With GGA-PBEsol, we obtain for orthorhombic Hf₃O₈W (C222) an E_form of -3.06 eV atom⁻¹.